{"compound": "O vacancy near the interface of SiO2 with the polar basal-plane faces of 4H-SiC, model 3", "system": "2.7 Å into a-SiO2 from interface 1 (a-SiO2 on Si-face (0001) 4H-SiC), 2 Si neighbors", "method": "HISS", "remark": "one site in one model; a metastable level in HSE06; the same calculation in HSE06 missed its lab check", "trap energy E_T − E_V for the +2/+1 transition, with E_V of 4H-SiC [eV]": 1.49, "trap energy E_T − E_V for the +1/0 transition, with E_V of 4H-SiC [eV]": 0.46}